{"formula": "Al2PAs", "sg": "R3m", "case": "Sn substituting for Al (next to 1 As and 3 P), 1 in 14", "xc": "PET-OMat-S+D3(BJ) (machine-learned potential)", "substitution energy [eV]": 1.3}
{"formula": "ordered In₀.₅Ga₀.₅Se", "sg": "P4/mmm", "case": "neutral V_Se center (next to 2 Ga and 4 In), periodic cell with 32 atoms", "xc": "GGA-PBEsol", "mean outward shift of the defect site's first shell of neighbours [Å]": -0.335, "largest shift of a host atom [Å]": 1.329}
{"formula": "GaAl4P5", "sg": "Imm2", "case": "neutral Ga-on-P antisite (next to 4 Al), 30-atom cell", "xc": "GGA-PBEsol", "remark": "doubtful: the moment doesn't fit the electron count, so bands are partly filled on this k-mesh", "net spin moment of the cell [μB]": 1.558, "largest spin moment on one atom [μB]": 0.274}
{"formula": "BiSbTe₃", "sg": "P2₁/m", "case": "nanosheet, thickness 1 layer", "xc": "PET-OMAD-S+D3(BJ) (machine-learned potential)", "energy of formation [eV/atom]": 0.0}
{"formula": "TiCu", "sg": "Amm2", "case": "Zr_Ti center (site 3 of 3), x_Zr = 16.7%", "xc": "LDA", "density of states within about 0.4 eV of the Fermi level [states/eV per atom]": 0.990}
{"formula": "Y₂C₂IBr", "case": "nanosheet", "xc": "revPBE", "work function [eV]": 4.4}
{"formula": "SnSSe", "sg": "C2/m", "case": "nanosheet, 2L", "xc": "PBE+D3(BJ)", "electron affinity [eV]": 5.3}
{"formula": "ThGa2", "sg": "P6/mmm", "case": "under -0.75% of biaxial strain in the (0001) plane", "xc": "r²SCAN", "remark": "doubtful", "density of states within about 0.4 eV of the Fermi level [states/eV per atom]": 0.275}
{"formula": "ordered GaAs₀.₅Sb₀.₅", "sg": "Pmm2", "case": "neutral Ga_As center (site 2 of 3), periodic cell with 24 atoms", "xc": "GGA-PBEsol", "calculated gap between filled and empty levels [eV]": 0.000}
{"formula": "ordered In₀.₇₅Ga₀.₂₅P", "sg": "Amm2", "case": "Pb_Ga center, -0.75% biaxial strain in the (001) plane, 1/4 doping", "xc": "LDA", "remark": "doubtful: it includes the strain energy of another functional's geometry", "substitution energy [eV]": 1.5}
{"formula": "TaWMo2Se8", "sg": "Pmm2", "case": "neutral Mo interstitial, 24-atom cell, from the pure elements", "xc": "PBE+D3(BJ)", "defect formation energy [eV]": 3.9}
{"formula": "Ta2TiVO8", "sg": "Cm", "xc": "LDA", "density [g/cm³]": 6.608, "mean distance to the nearest neighbour [Å]": 1.882, "lattice constant a [Å]": 12.28, "lattice constant b [Å]": 3.873, "lattice constant c [Å]": 6.518, "β of the conventional cell [°]": 107.3}
{"formula": "Si₂CGe(110) slab", "sg": "Pmc2₁", "case": "thickness t = 6.0 Å", "xc": "GGA-PBE", "electron affinity [eV]": 4.5}
{"formula": "Hf2CO", "sg": "R-3m", "xc": "GGA-PBE", "volume [Å³/atom]": 12}
{"formula": "ZnPb(110) slab", "sg": "Pm3̄m", "case": "thickness t = 7.8 Å", "xc": "r²SCAN", "density of states within about 0.2 eV of the Fermi level [states/eV per atom]": 0.498}
{"formula": "MoP", "sg": "P3m1", "xc": "rVV10", "density of states within about 0.4 eV of the Fermi level [states/eV per atom]": 0.387}
{"formula": "1T-FeCl₂", "sg": "P3̄m1", "case": "nanosheet, 3L", "xc": "LDA", "work function [eV]": 5.3}
{"formula": "PtNiGe", "sg": "Pmmn", "case": "Cu_Ni center, x_Cu = 25%", "xc": "GGA-PBEsol", "density of states within about 0.4 eV of the Fermi level [states/eV per atom]": 0.431}
{"formula": "Ta₂WSi₆", "case": "(001) thin film, t_film ≈ 13 Å, surface ∥ parent {0001}_hex", "xc": "revPBE", "work function [eV]": 3.9}
{"formula": "CdSiCl₆", "sg": "R3", "xc": "HSE06", "calculated band gap [eV]": 5.0}
{"formula": "ZrRuSi₂(010) slab", "sg": "Pmc2₁", "case": "thickness t = 14.1 Å", "xc": "GGA-PBEsol", "density of states within about 0.2 eV of the Fermi level [states/eV per atom]": 0.653}
{"formula": "Fe₃Co(010) slab", "sg": "Cmmm", "case": "thickness t = 4.0 Å", "xc": "GGA-PBE", "net moment [μB/atom]": 2.5}
{"formula": "MgTiO₃", "case": "neutral V_O center in a sheet, periodic cell with 30 atoms", "xc": "r²SCAN", "height between the outermost atoms [Å]": 3.884, "mean outward shift of the defect site's first shell of neighbours [Å]": 0.746, "largest shift of a host atom [Å]": 1.590}
{"formula": "HfZrS4", "sg": "C2/m", "xc": "PBE+D3(BJ)", "volume [Å³/atom]": 22}